Zn4P6N12Se(211) surface (I-43m, #217), terminated by a half layer of N over 2 P, from the bulk band edges / DFT-HSE06 / electron affinity 1.88 eV